| formula | space group | case | theory | remark | result |
|---|---|---|---|---|---|
| Cd2ZnTe3 | C2, No. 5 | - | r2SCAN+rVV10 with independent particles and r2SCAN+rVV10's gap, where absorption reaches 1 per μm | - | photon energy at which absorption reaches 1 per μm 1.40 eV |
| K2SiAs2 | Ibam, No. 72 | - | r2SCAN+rVV10 with independent particles and r2SCAN+rVV10's gap, where absorption reaches 1 per μm | by direct transitions alone, 0.46 eV above the indirect gap | photon energy at which absorption reaches 1 per μm 1.76 eV |
| SbTeCl | P3m1 | - | r2SCAN+rVV10 with independent particles and r2SCAN+rVV10's gap, where absorption reaches 1 per μm | - | photon energy at which absorption reaches 1 per μm 1.64 eV |
| potassium dititanate | C2/m, No. 12 | - | r2SCAN with independent particles and HSE06's gap, where absorption reaches 1 per μm | - | photon energy at which absorption reaches 1 per μm 5.10 eV |
| KNbS3 | Cmc21 | gap: HSE06, wavelength: 589, thickness: 500 | r2SCAN with independent particles and HSE06's gap, where absorption reaches 1 per μm | - | photon energy at which absorption reaches 1 per μm 1.76 eV |
| Hg3AsSe4Br | P63mc, No. 186 | - | r2SCAN+rVV10 with independent particles and HSE06's gap, where absorption reaches 1 per μm | by direct transitions alone, 0.28 eV above the indirect gap | photon energy at which absorption reaches 1 per μm 2.19 eV |
| Cs2TeI2Cl4 | I4/mmm, No. 139 | - | r2SCAN+rVV10 with independent particles and HSE06's gap, where absorption reaches 1 per μm | by direct transitions alone, 0.25 eV above the indirect gap | photon energy at which absorption reaches 1 per μm 2.45 eV |
| Ca2PdTiO6 | P21/m, No. 11 | gap: HSE06, wavelength: 589, thickness: 500 | r2SCAN with independent particles and HSE06's gap, where absorption reaches 1 per μm | 0.35 eV above the gap | photon energy at which absorption reaches 1 per μm 2.17 eV |
| LiMoSbO6 | Pbcn | - | r2SCAN with independent particles and HSE06's gap, where absorption reaches 1 per μm | by direct transitions alone, 0.23 eV above the indirect gap | photon energy at which absorption reaches 1 per μm 3.18 eV |
| Sr3InRhO6 | R-3c, No. 167 | - | r2SCAN+rVV10 with independent particles and HSE06's gap, where absorption reaches 1 per μm | by direct transitions alone, 0.66 eV above the indirect gap | photon energy at which absorption reaches 1 per μm 4.02 eV |
| Hg3Sb2OF6 | C2 | - | r2SCAN with independent particles and HSE06's gap, where absorption reaches 1 per μm | by direct transitions alone, 0.04 eV above the indirect gap | photon energy at which absorption reaches 1 per μm 3.08 eV |
| Be(OH)F | Pmn21, No. 31 | gap: G0W0, wavelength: 157, thickness: 500 | r2SCAN with independent particles and G0W0's gap, where absorption reaches 1 per μm | by direct transitions alone, 0.20 eV above the indirect gap | photon energy at which absorption reaches 1 per μm 10.79 eV |
| lanthanum oxysulphide | Amm2, No. 38 | - | r2SCAN with independent particles and G0W0's gap, where absorption reaches 1 per μm | by direct transitions alone, 0.58 eV above the indirect gap | photon energy at which absorption reaches 1 per μm 4.95 eV |
| KCuS | Pnma, No. 62 | - | r2SCAN+rVV10 with independent particles and HSE06's gap, where absorption reaches 1 per μm | by direct transitions alone, 0.03 eV above the indirect gap | photon energy at which absorption reaches 1 per μm 2.98 eV |
| antiferroelectric sodium cyanide | Pmmn, No. 59 | gap: HSE06, wavelength: 589, thickness: 500 | r2SCAN with independent particles and HSE06's gap, where absorption reaches 1 per μm | by direct transitions alone, 0.25 eV above the indirect gap | photon energy at which absorption reaches 1 per μm 7.10 eV |
| silver selenogallate | P-4m2, No. 115 | - | r2SCAN+rVV10 with independent particles and r2SCAN+rVV10's gap, where absorption reaches 1 per μm | - | photon energy at which absorption reaches 1 per μm 0.50 eV |
| Sr2HgAs2 | Cmc21, No. 36 | - | an independent-particle absorption spectrum (r2SCAN+rVV10, shifted to HSE06's gap) | - | photon energy at which absorption reaches 1 per μm 0.91 eV; electronic permittivity by independent particles 10.75; spread of the onset of absorption between polarisations 0.20 eV; birefringence at 1310 nm 0.411; refractive index at 1310 nm 3.55; theoretical height of the onset of absorption above the band gap 0.21 eV |
| InSn2Cl5 | P21/c, No. 14 | - | r2SCAN+rVV10 with independent particles and HSE06's gap, where absorption reaches 1 per μm | - | photon energy at which absorption reaches 1 per μm 3.41 eV |
| Sn2TeSe3 | C2/m | - | r2SCAN+rVV10 with independent particles and r2SCAN+rVV10's gap, where absorption reaches 1 per μm | by direct transitions alone, 0.42 eV above the indirect gap | photon energy at which absorption reaches 1 per μm 0.75 eV |
| LaZnSbO | P4/nmm | - | r2SCAN with independent particles and r2SCAN's gap, where absorption reaches 1 per μm | - | photon energy at which absorption reaches 1 per μm 1.67 eV |
| Sc2Hf2O7 | Amm2, No. 38 | - | an independent-particle absorption spectrum (r2SCAN, shifted to HSE06's gap) | by direct transitions alone, 0.33 eV above the indirect gap | photon energy at which absorption reaches 1 per μm 5.34 eV |
| Sn2OF2 | C2/m, No. 12 | - | r2SCAN+rVV10 with independent particles and HSE06's gap, where absorption reaches 1 per μm | by direct transitions alone, 0.15 eV above the indirect gap | photon energy at which absorption reaches 1 per μm 3.28 eV |
| monoclinic sodium metathioantimonite | - | - | r2SCAN+rVV10 with independent particles and HSE06's gap, where absorption reaches 1 per μm | 0.33 eV above the gap | photon energy at which absorption reaches 1 per μm 1.71 eV |
| Na2CuAs | Cmcm, No. 63 | - | an independent-particle absorption spectrum (r2SCAN, shifted to HSE06's gap) | by direct transitions alone, 0.34 eV above the indirect gap | photon energy at which absorption reaches 1 per μm 1.63 eV |